First-principles data

formula & symmetry & system & experimental value & theory & remark & result \\
\hline
indium aluminum antimonide (InAlSb$_{2}$) & P3m1, #156 & (11-20) face, 8.9 Å thin film & - & PBE0@PBE & - & calculated band gap 2.19 eV \\
θ-TaN (11-20) surface & P-6m2, #187 & 8.8 Å thin film & - & WC & doubtful: it includes the strain energy of another functional's geometry & surface energy per unit area 3.64 J/m^2 \\
tungsten carbide (W$_{6}$C$_{5}$) & C2/m, #12 & (110) face, 4.4 Å thin film & - & DFT-PBEsol & - & vacuum work function 4.35 eV \\
CoPt3Ni2 & P4/mmm & - & - & DFT-PBEsol & - & N(E) within ~0.4 eV of E$_{F}$ 1.346 states/eV per atom; spin polarisation in the vicinity of the Fermi level -39.50 %; maximum site-projected spin moment 1.878 μ_B \\
molybdenum ruthenium iridium oxide (MoRu$_{2}$IrO$_{8}$) & Pm, #6 & - & - & DFT-r2SCAN & - & net magnetic moment μ 0.09 μB per atom \\
HfSSe & P3m1, #156 & - & - & DFT (LDA) & - & cell volume per atom 22.0 Å³/atom \\
Pt-Cu compound PtCu$_{3}$ & C2/m, #12 & (010) face, 8.1 Å thin film & - & DFT (LDA) & doubtful: it includes the strain energy of another functional's geometry & surface energy per unit area 2.18 J/m^2 \\
In2SeS & P-3m1 & sheet, 1 layer & - & PBE+D3(BJ) & - & mean nearest-neighbour distance 2.594 Å; thickness d from the bottommost to the topmost atom 5.284 Å; a-axis lattice constant 3.936 Å \\
rubidium potassium hydride (RbKH$_{2}$) & R-3m, #166 & - & - & DFT-PBE & - & formation enthalpy -0.18 eV per atom \\
ZrWS$_{3}$Se & P3m1, #156 & - & - & DFT-PBE & - & N(E) within ~0.4 eV of E$_{F}$ 0.245 states/eV per atom \\
In$_{2}$SbGa$_{6}$Al$_{3}$P$_{12}$ & C2, #5 & - & - & rev-vdW-DF2 & - & calculated band gap 0.00 eV \\
iron boride (FeB) & Pnma, #62 & (001) face, 5.9 Å thin film & - & DFT-PBEsol & - & net magnetic moment μ 0.88 μB per atom \\
HfMoN2 & P-6m2 & - & - & DFT-PBEsol & - & N(E) within ~0.4 eV of E$_{F}$ 0.424 states/eV per atom \\
Al$_{2}$PAs (010) surface & Cm, #8 & 4.0 Å thin film & - & HSE06+D4 & - & calculated lowest direct band-gap energy E$_{dir}$ 2.930 eV \\
tungsten molybdenum silicide (W$_{2}$MoSi$_{6}$) & Fmmm, #69 & neutral W-site vacancy (V$_\text{W}$), 27-atom simulation cell & - & r2SCAN+SOC & - & N(E) within ~0.4 eV of E$_{F}$ 0.144 states/eV per atom \\
osmium oxide (OsO$_{2}$) & P4$_{2}$/mnm, #136 & (001) face, 8.0 Å thin film & - & DFT (LDA) & - & N(E) within ~0.2 eV of E$_{F}$ 0.462 states/eV per atom \\
Zr2NiPdSn2 & P-4m2 & - & - & DFT-r2SCAN & - & cell volume per atom 20.3 Å³/atom \\
lanthanum zirconium oxide (La$_{2}$Zr$_{2}$O$_{7}$) & Fd-3m, #227 & - & - & revPBE & - & electron effective mass 1.08 m_e \\
zinc-blende GaP & F-43m & (110) surface, 9.7 Å film & surface energy = 1.9 J/m² (zinc-blende, (110) face) & WC & doubtful: it includes the strain energy of another functional's geometry & surface energy per unit area 0.91 J/m^2 \\
tantalum nitride (Ta$_{4}$N$_{5}$) & I4/m, #87 & - & - & DFT-r2SCAN & - & cell volume per atom 11.2 Å³/atom \\
Mo4S3Se2Te3 & Cm & - & - & PBE+D3(BJ) & - & cell volume per atom 20.5 Å³/atom \\
calcite-type InBO$_{3}$ & - & neutral interstitial H (H$_\text{i}$), 40-atom supercell, referenced to the pure elements & - & DFT-r2SCAN & - & E$_{f}$ 2.48 eV \\
MoSeTe & P6$_{3}$mc, #186 & - & - & LDA (VWN) & - & calculated band gap 0.68 eV \\
indium aluminum arsenide (In$_{5}$AlAs$_{6}$) & Pmm2, #25 & - & - & DFT-PBEsol & - & bulk modulus K 57 GPa \\